First-principles data

Formula, Symmetry, Functional, Density [g/cc], Energy relative to competing phases [meV per atom]
LiCrSi2O6 pyroxene, C2/c, r2SCAN+U, 3.43, -8